Task: estimate the PBE+D3(BJ) result for neutral silicon on the germanium site (SiGe) in GeSiO₄ in P2₁/c, No. 14 (36-atom cell, from the pure elements) (remark: doubtful: it includes the strain energy of another functional's geometry).
Answer: defect formation enthalpy ΔHf -3.11 eV

Q: What does DFT-PBEsol give for a (010)-oriented VCo₂NiSi₂ surface in P2₁/m, No. 11 (3.5 Å film)?
A: The mean nearest-neighbor separation is 2.217 Å, the slab thickness between the outermost nuclei is 2.029 Å and the separation of the closest pair of atoms is 2.089 Å.

Q: What does DFT-PBEsol give for a (112̄0)-oriented GaBSb₂ surface in P3m1, No. 156 (7.9 Å film)?
A: The EA is 4.25 eV.

Task: estimate the DFT (r2SCAN) result for indium at the mercury position (InHg) in MgCdHgS₃ in P3m1, No. 156 (1 in 4).
Answer: energy of substitution -0.40 eV

Q: What does PBE+D4 give for the (110) surface of CsCl-type RbI in Pm-3m (9.2 Å film)?
A: The EA is 1.74 eV.
In experiments on RbI (Fm-3m), the electron affinity is 1.1 eV.

Task: estimate the DFT-PBEsol result for a (112̄0)-oriented V₂STe₂ surface in P6̄m2, No. 187 (3.8 Å film).
Answer: mean nearest-neighbor separation 2.475 Å, slab thickness between the outermost nuclei 2.678 Å and separation of the closest pair of atoms 2.185 Å

Q: What does DFT-PBEsol give for the (101) surface of VSb2 in I4/mcm (6.3 Å film)?
A: The mean nearest-neighbor separation is 2.663 Å, the slab thickness between the outermost nuclei is 4.940 Å and the separation of the closest pair of atoms is 2.537 Å.

Q: What does DFT-PBE give for SnSi₅C₄Ge₂ in P3m1, No. 156?
A: The density of electronic states g(E) within roughly 0.4 eV on either side of the Fermi level is 0.158 states/eV per atom.